First-principles data

At the DD-r2SCAN level, a chlorine–chlorine defect pair (Cl_{O}–Cl_{O}) in cuprite Cu2O (lowest-energy structure taken separately for each charge) (remark: not checked against measurements) shows a (0/1+) charge transition level above the VBM of 0.45 eV, a ∂(ε(+1/0) − E_VBM)/∂P of -111 meV/GPa and a rate of change with pressure of E_C − E_T for the (+1/0) level of 132 meV/GPa.